Computed values

At the r²SCAN+SOC level, cubic RaPo (space group Fm-3m, cubic) shows an electron band mass of 0.36 m₀.